When Rh(CH3C(O)CHC(CH2)O)(CO)2 adsorbed on Rh(211) is calculated with rev-vdW-DF2, the net atoms-in-molecules (AIM) charge of the adsorbate is -0.81 e, the work-function difference between the surface with and without the adsorbate, one adsorbate per 1.78 nm² is 0.11 eV and the highest unscaled harmonic adsorbate frequency ω_max is 3085 cm-1.